Calculated properties

Compound & Space group & Method & Result \\
\hline
Mg5(BO3)3F & Pnma & r2SCAN & electron band mass 0.48 m_0 \\
Ir$_{6}$CuGa$_{5}$ & Cmmm, No. 65 & r2SCAN & real part ε$_{1}$ of the complex permittivity for 633 nm light 2.8; imaginary part of the dielectric function at 633 nm 17 \\
HfNiCuSi2 & I-4m2 & r2SCAN & electron occupation of the 3p subshell per silicon atom 3.2; occupied Si 3p band center relative to the Fermi level -4.51 eV \\
Cs4K2CuSi2O8 & P42/mnm & r2SCAN & modulus of rigidity 16.5 GPa; elastic modulus 43.7 GPa; Poisson's coefficient ν 0.32; volumetric mass density 4.26 g/cm^3; K 41.1 GPa; A$_{U}$ 1.5 \\
La$_{2}$Pd$_{2}$Al & C2/c, No. 15 & r2SCAN & second-order elastic constant C$_{44}$ 23.3 GPa; second-order elastic constant C$_{55}$ 27.6 GPa; second-order elastic constant C$_{66}$ 30.1 GPa; second-order elastic constant C$_{15}$ -3.5 GPa; second-order elastic constant C$_{25}$ 4.8 GPa; second-order elastic constant C$_{35}$ -1.6 GPa \\
Sc$_{2}$MgNi$_{3}$ & P4/mmm, No. 123 & r2SCAN & second-order elastic constant C$_{11}$ 153 GPa; second-order elastic constant C$_{12}$ 86.8 GPa; second-order elastic constant C$_{13}$ 80.7 GPa; second-order elastic constant C$_{33}$ 150 GPa; second-order elastic constant C$_{44}$ 52.1 GPa; second-order elastic constant C$_{66}$ 62.5 GPa \\
Pb6(BAs4O16)(AsO4) & P-4 & r2SCAN & electron occupation of the 6s subshell per lead atom 1.9; normalized first moment of the occupied Pb 6s projected density of states about the VBM -5.08 eV; electron occupation of the 6p subshell per lead atom 0.8; normalized first moment of the occupied Pb 6p projected density of states about the VBM -3.18 eV; electron occupation of the 2p subshell per boron atom 1.0; normalized first moment of the occupied B 2p projected density of states about the VBM -6.67 eV \\
Fr$_{5}$AgPoO$_{2}$ & P4/mmm, No. 123 & r2SCAN & band gap E$_{g}$ neglecting spin-orbit coupling (r2SCAN) 0.89 eV \\